Computed values

With LDA on r2SCAN+rVV10 geometries, we obtain for a free-standing (101) film of 6 cation layers cut from anatase (I41/amd) TiO2 (bare) (remark: not checked against measurements; these methods wrongly put other TiO2 phases below rutile) a relative energy with respect to the bulk rutile phase (P42/mnm) of 124.7 meV per cation and an excess energy of the underlying bulk polymorph over bulk rutile (P42/mnm) of -35.8 meV per cation.